Task: estimate the rev-vdW-DF2 result for rhombohedral PdPt3S8 (R-3m, no. 166).
Answer: average volume per atom 19.8 Å³/atom